Within the Bethe-Salpeter equation (on r²SCAN's bands), Ba2Cl6Ra (#71) (gap: HSE06) is found to have a lowest singlet exciton binding energy from the Bethe–Salpeter equation of 1.073 eV, a first bright exciton energy above S_1 of 208 meV and an energy of the lowest singlet exciton relative to the lowest triplet of 146.3 meV.

YSiF7 (P21) was studied in the Bethe-Salpeter equation (on r²SCAN's bands), where its lowest singlet exciton binding energy from the Bethe–Salpeter equation equals 3.005 eV and its energy of the lowest singlet exciton relative to the lowest triplet equals 74.3 meV.

AlWO4 (C2/m) was studied in the Bethe-Salpeter equation (on r²SCAN's bands), where its lowest singlet exciton binding energy from the Bethe–Salpeter equation equals 1.147 eV, its energy difference ΔE between the first non-dark singlet state and the lowest singlet state equals 679 meV and its energy of the lowest singlet exciton relative to the lowest triplet equals 439.3 meV.

Sr2CaTeO6 (P21/c) (gap: HSE06) was studied in the Bethe-Salpeter equation (on r²SCAN's bands), where its lowest singlet exciton binding energy from the Bethe–Salpeter equation equals 1.165 eV, its first bright exciton energy above S_1 equals 868 meV, its total oscillator strength of the lowest bright exciton equals 0.31 per nm³, its lowest bright exciton oscillator strength for optimally polarised light equals 0.9 per nm³ and its energy of the lowest singlet exciton relative to the lowest triplet equals 270.7 meV.

Within the Bethe-Salpeter equation (on r²SCAN's bands), CsNaTl2Be2F8 (P-3m1) is found to have a lowest singlet exciton binding energy from the Bethe–Salpeter equation of 1.443 eV, a first bright exciton energy above S_1 of 19 meV, a total oscillator strength of the lowest bright exciton of 11.16 per nm³, a lowest bright exciton oscillator strength for optimally polarised light of 16.7 per nm³ and an energy of the lowest singlet exciton relative to the lowest triplet of 1193.6 meV.

(H3O)2Sr(SO4)2 (R-3) (gap: G0W0) was studied in the Bethe-Salpeter equation (on r²SCAN's bands), where its lowest singlet exciton binding energy from the Bethe–Salpeter equation equals 1.260 eV, its first bright exciton energy above S_1 equals 0.000 meV, its energy difference ΔE between the first non-dark singlet state and the lowest singlet state equals 0.000 meV, its total oscillator strength of the lowest bright exciton equals 0.30 per nm³, its lowest bright exciton oscillator strength for optimally polarised light equals 0.5 per nm³ and its energy of the lowest singlet exciton relative to the lowest triplet equals 343.2 meV.

CsBiSe2 (C2/c) (gap: HSE06) was studied in the Bethe-Salpeter equation (on r²SCAN's bands), where its lowest singlet exciton binding energy from the Bethe–Salpeter equation equals 0.481 eV, its first bright exciton energy above S_1 equals 182 meV and its energy of the lowest singlet exciton relative to the lowest triplet equals 189.6 meV.

Within the Bethe-Salpeter equation (on r²SCAN's bands), Ca2NbO6Y (#146) is found to have a lowest singlet exciton binding energy from the Bethe–Salpeter equation of 1.551 eV, a first bright exciton energy above S_1 of 287 meV, an energy difference ΔE between the first non-dark singlet state and the lowest singlet state of 96 meV, a total oscillator strength of the lowest bright exciton of 0.16 per nm³, a lowest bright exciton oscillator strength for optimally polarised light of 0.5 per nm³ and an energy of the lowest singlet exciton relative to the lowest triplet of 212.9 meV.

Within the Bethe-Salpeter equation (on r²SCAN's bands), MoSBr (F-43m) (gap: HSE06) is found to have a lowest singlet exciton binding energy from the Bethe–Salpeter equation of 0.300 eV and an energy of the lowest singlet exciton relative to the lowest triplet of 85.4 meV.

Within the Bethe-Salpeter equation (on r²SCAN's bands), AlHTe (#31) is found to have a lowest singlet exciton binding energy from the Bethe–Salpeter equation of 0.307 eV and an energy of the lowest singlet exciton relative to the lowest triplet of 60.0 meV.

H2Sr (#225) was studied in the Bethe-Salpeter equation (on r²SCAN's bands), where its lowest singlet exciton binding energy from the Bethe–Salpeter equation equals 0.602 eV, its first bright exciton energy above S_1 equals 0.000 meV, its total oscillator strength of the lowest bright exciton equals 6.11 per nm³, its lowest bright exciton oscillator strength for optimally polarised light equals 6.1 per nm³ and its energy of the lowest singlet exciton relative to the lowest triplet equals 172.3 meV.

Within the Bethe-Salpeter equation (on r²SCAN's bands), AlCs2F6Tl (#225) (gap: G0W0) is found to have a lowest singlet exciton binding energy from the Bethe–Salpeter equation of 1.764 eV, a first bright exciton energy above S_1 of 0.000 meV, a total oscillator strength of the lowest bright exciton of 10.80 per nm³, a lowest bright exciton oscillator strength for optimally polarised light of 10.8 per nm³ and an energy of the lowest singlet exciton relative to the lowest triplet of 1466.5 meV.